Simulation summary

the reaction Si(CH3)3(OCH(CH2N(CH3)2)(CH3))* → Si(CH3)2(OCH(CH2N(CH3)2)(CH3))* + CH3* on Cu(111); r²SCAN+rVV10//rev-vdW-DF2 (remark: not checked against measurements); ΔrE for separately adsorbed species 0.08 eV
Ta2O5 with an amorphous structure, reaction Ta-O + HBr → Ta-Br + H-O of one molecule with one Ta-O bond, one 1.9 Å bond screened for low saddle-point and product energies, nearest neighbours 5 O for the attacked Ta and 2 Ta for the leaving O, whose bond angle is 147°; r²SCAN on r²SCAN+rVV10 geometries (remark: the same calculation in r2SCAN+rVV10 missed its lab check on reaction energies; a learned potential made the glass; other bonds change too; the search is unsure in glasses with a metal; the attacked bond doesn't fully break); energy change on reaction, starting from the free gas and the gas-free glass (negative when favoured) 0.02 eV
Ge(111), with one H on each top Ge atom, etch step (*Ge)SiH2(OH) → *GeH + SiH(OH)(g) (SiH(OH) leaving), 1.25 nm² cell; HSE06-D3(BJ)//r²SCAN+rVV10 with a ωB97M-V cluster correction (remark: r2SCAN+rVV10 missed its lab check on desorption); net energy change of the reaction ending in isolated products 2.32 eV
Ru(10-10) with 1.1×10¹⁴ cm⁻² Cl adsorbed on the terrace, etch step *RuOCl2 + *Cl → RuOCl3(g) (the Ru is an adatom, and takes Cl from the terrace), 0.92 nm² slab cell; rev-vdW-DF2//r²SCAN+rVV10 (remark: not checked against measurements; its electronic state is in doubt; r2SCAN+rVV10's magnetism here may be an artefact; the open-shell product is less sure); ΔEr for forming the separated products 7.85 eV; product desorption energy 7.42 eV
non-crystalline SiO2 with free OH at an areal density of 1.4 nm⁻², etch step (*O)2SiF2 + HF(g) + NH3(g) → (*O)SiF3 + *OH + NH3(g) (HF breaking the Si-O back bond, with NH3 as the proton's relay; once the site has reacted with 1 HF), Si site with initial bond lengths Si-F 1.58, 1.58 Å and Si-O 1.59, 1.60 Å, breaking the 1.60 Å bond, 1.45 nm² cell; HSE06-D3(BJ)//r²SCAN+rVV10 (remark: not checked against measurements; one patch of a glass that a learned potential made; one site of one small amorphous model; the surface is metastable, as it has a lower form); ΔE_rxn with reactants and products at infinite separation -0.33 eV; reaction energy E_rxn (separated reactants to separated products, best of the sites sampled) -0.55 eV; reaction energy from separated reactants to adsorbed products -1.00 eV
the reaction CoCl2* → CoCl* + Cl* on Al/Co-terminated CoAl(110) precovered with 6.6 H per nm², 0.91 nm² cell; optB88-vdW//rev-vdW-DF2 (remark: this method puts whole depositions too far uphill); ΔrE for separately adsorbed species -0.49 eV
CH3CH(CH3)NCH2(ads) → CH3CH(CH3)NCH(ads) + H(ads) on NiSi(010) (Ni/Si termination, b < a < c); RPBE//rev-vdW-DF2 (remark: not checked against measurements); ΔrE for separately adsorbed species 0.17 eV
the reaction C2H4* → 2 CH2* on Al/Cu-terminated η2-CuAl(001) (axes b < c < a); r²SCAN+rVV10//rev-vdW-DF2 (remark: not checked against measurements); ΔrE for separately adsorbed species 0.51 eV
dmap (1-dimethylamino-2-propoxide) elimination step Al(dmap)(CH3)* → Al(CH3)* + dmap* on Al-terminated Ni2Al3(10-11), dmap: 1-dimethylamino-2-propoxide; r²SCAN+rVV10//rev-vdW-DF2 (remark: this method puts whole depositions too far uphill); ΔrE for separately adsorbed species -0.22 eV
bond scission of adsorbed CH2CHCH(CH2)O that gives CH2CHCHCH2* and O* on rhodium (100); RPBE//rev-vdW-DF2 (remark: not checked against measurements); ΔrE for separately adsorbed species -0.77 eV
ZnF2(110), ligand transfer F* + Hacac → acac* + HF, which hands acac to a top Zn atom (originally bonded to 5 F), 1.65 nm² cell; HSE06-D3(BJ)//r²SCAN+rVV10 (remark: not checked against measurements; the product has a lower form); ΔE (separated reactants → separated products) 0.13 eV; product desorption energy 0.78 eV
reaction Ru(Me-amd)2(CO)2* → Ru(Me-amd)2(CO)* + CO* on Al/Ru-terminated RuAl(110), Me-amd: N,N'-dimethylacetamidinate; r²SCAN+rVV10//rev-vdW-DF2 (remark: this method puts whole depositions too far uphill; the slab's lower magnetic state isn't used); ΔrE for separately adsorbed species -0.70 eV
hydroxylated α-Al2O3(0001) surface (15.3 bridging OH nm⁻²), reaction O-AlEt2* + O3 → O-AlEt(CH2CH2-OOOH)* (oxidant's insertion; following O-H* + AlEt3 → O-AlEt2* + C2H6; the grafted Al is bonded to one O and one OH of the surface), in-plane supercell area 1.37 nm²; rev-vdW-DF2//r²SCAN+rVV10 (remark: not checked against measurements); reaction energy from separated reactants to product -2.05 eV; ΔE_rxn from the separated reactants to the product, at the most favourable site found -2.48 eV
a-Si:H with C_H = 10 at.% (simulation cell: H12Si108), reaction Si-H + HBr → Si-Br + H2 of one molecule with one Si-H bond, scissile Si–H bond of 1.49 Å, picked for low TS energy, attacked Si bound to H at 1.49 Å and Si at 2.37, 2.42, 2.48 Å, leaving H bound to 1 Si; r²SCAN+rVV10 (remark: this method missed its lab check on reaction energies; a learned potential made the glass; some cells of the glass have a lower form); ΔEr (free gas + empty glass → reacted glass + free gaseous byproduct, < 0 if favorable) -0.90 eV
CH3O* → CH3* + O* on Si-terminated HfSi(210) (b < c < a); RPBE//rev-vdW-DF2 (remark: not checked against measurements); ΔrE for separately adsorbed species -0.40 eV
reaction Hf(NH2)CpCl* → Hf(NH2)(Cp)* + Cl* on Hf/N-terminated HfN(100); optB88-vdW//rev-vdW-DF2 (remark: this method puts whole depositions too far uphill); ΔrE for separately adsorbed species 0.09 eV